Computed values

low-density amorphous InGaZnO₄ (5.24 g/cm³), O atom (bonded to 2 In and 1 Ga at 1.86 to 2.16 Å), quenched structure 7, no defects by HSE06 on r2SCAN geometries (remark: such values missed their lab check; a learned potential made the glass) -> ¹⁷O quadrupole coupling constant (C_Q) 5.93 MHz